Simulation summary

At the HSE06 ΔSCF on r²SCAN+rVV10 geometries level, a surface Si atom (bonded to 3 Si, and to O of the adsorbate; 1.5 Å below the adsorbate-free surface's top heavy atom) beside reacted acetone (turned into C3H7O (with H from the slab, on Si)) on Si(100)-2×1 surface saturated with H–Si–Si–OH dimers, all oriented the same way within a row (coverage 0.85 × 10¹⁴ cm⁻²) (remark: other products may be lower) shows a Si 2p3/2 binding energy (referenced to the vacuum level of the adsorbate-free surface, calibrated to one measured line) of 104.42 eV and a ΔE_B(Si 2p3/2) relative to the substrate line of 0.74 eV.